Simulation summary

[r2SCAN meta-GGA] Ti diffusion along the Σ11 (113)[1-10] symmetric tilt grain boundary in bcc Mo (remark: this method missed its lab check): segregation energy from the Mo lattice interior, most stable bulk site as reference (negative = stable segregation) = -0.27 eV